compound	space group	case	method	remark	ΔE<sub>sub</sub> [eV]
ordered RhIn<sub>0.2</sub>Al<sub>0.8</sub>	P4/mmm, no. 123	substitutional Tl impurity at the Al site (site 1 of 2), substituted fraction x = 1/16	DFT-PBEsol	-	3.4
α-O<sub>3</sub>SiSr	C2/c, no. 15	substitutional Na impurity at the Sr site (site 2 of 2), substituted fraction x = 1/6	optB88-vdW	doubtful: it includes the strain energy of another functional's geometry	5.6
GaGeMn	P4/nmm, no. 129	substitutional Ti impurity at the Ga site, substituted fraction x = 1/8	DFT-PBEsol	-	-0.8
HfPtAl	P-62m	Pd substituting for Pt (next to 3 Al and 6 Hf), 1 in 9	DFT (LDA)	doubtful: it includes the strain energy of another functional's geometry	0.9
Pt<sub>2</sub>Si<sub>2</sub>Sn	P6<sub>3</sub>/mmc, no. 194	substitutional Ga impurity at the Sn site, substituted fraction x = 1/8	DFT (r2SCAN)	-	-0.3
SnSb2Te4	R-3m	S substituting for Te (3-fold site), 1 in 16	r2SCAN+rVV10	-	-0.1
OSiTi<sub>3</sub>	Cmcm, no. 63	substitutional As impurity at the Si site, substituted fraction x = 1/6	MACE-MPA-0 (machine-learned potential)	-	-0.2
I<sub>6</sub>KScTl<sub>2</sub>	R3, no. 146	substitutional Te impurity at the I site (site 1 of 2), substituted fraction x = 1/18	r2SCAN+rVV10	-	2.2
Al<sub>2</sub>CaTe<sub>4</sub>	Cccm, no. 66	substitutional As impurity at the Te site (site 2 of 2), substituted fraction x = 1/16	r2SCAN+rVV10	-	1.7
CoNi3CuAl5	P4mm	Au substituting for Ni (site 1 of 3), 1 in 12	DFT (r2SCAN)	doubtful: it includes the strain energy of another functional's geometry	1.0
Sr3Mg2	P4/mbm	Ba substituting for Sr (4-fold site), 1 in 18	mBEEF	doubtful: it includes the strain energy of another functional's geometry	0.0
AlGa<sub>2</sub>N<sub>4</sub>Sc	Pm, no. 6	substitutional Hf impurity at the Sc site, substituted fraction x = 1/4	DFT (LDA)	doubtful: it includes the strain energy of another functional's geometry	1.7